DFT results

GGA-PBEsol run on monoclinic RbCdIrBr4Cl2 [C2], +3.6% biaxial strain in (100), no Poisson relaxation finished: energy relative to the unstrained cell = 8.213 meV/atom, mean in-plane stress, positive in tension = 1.028 GPa
vdW-DF3-opt1 run on orthorhombic BiAsOS2 [Ima2] finished: mean electron effective mass = 0.35 electron masses
PET-OMat-S (machine-learned potential) run on orthorhombic NbCr2C2N [Amm2] finished: volume = 9.2 Å³ per atom
HISS+SOC run on rhombohedral In4Al4SbAs7 [R3m] finished: calculated smallest direct gap = 0.360 eV, hole mass (harmonic mean over directions) = 0.197 m_e
GGA-PBEsol run on tetragonal Cs2NaAsBr2Cl4 [I4/mmm] finished: volume = 30.0 Å³ per atom
r²SCAN run on rhombohedral Ca2Pt3Cu [R-3m] finished: lattice constant a = 5.476 Å, lattice constant c = 12.49 Å, density = 11.20 g/cm³, mean distance to the nearest neighbour = 2.755 Å, mean distance from Ca to its 16 nearest neighbours = 3.173 Å
r2SCAN+D3(BJ)-ATM run on monoclinic Rb2TlInO4 [P2/m], +2% biaxial strain in (010), no Poisson relaxation finished: energy relative to the unstrained cell = 7.951 meV/atom, mean in-plane stress, positive in tension = 3.769 GPa
PET-OMAD-S+D3(BJ) (machine-learned potential) run on K4ZnSb2 [R-3m], -2% biaxial strain in the (10-10) plane (remark: without LO-TO splitting) finished: highest zone-center phonon frequency = 304 cm⁻¹
r2SCAN-L run on tetragonal YZn3Ga4 [P4/mmm] finished: formation energy = -0.24 eV per atom
r2SCAN+D3(BJ) run on WVS3Se [P3m1], +1% biaxial strain in the (0001) plane finished: lattice constant a = 3.237 Å, lattice constant c = 12.28 Å, density = 6.109 g/cm³, mean distance to the nearest neighbour = 2.409 Å, shortest distance from V to its first shell of neighbours = 2.370 Å, longest distance from V to its first shell of neighbours = 2.373 Å
LDA run on YIn3Sc4Te4 [I4mm] (remark: doubtful: it includes the strain energy of another functional's geometry) finished: formation energy = -0.51 eV per atom
HSE run on YScPt [P4/nmm] finished: density of states within about 0.2 eV of the Fermi level = 1.394 states/eV per atom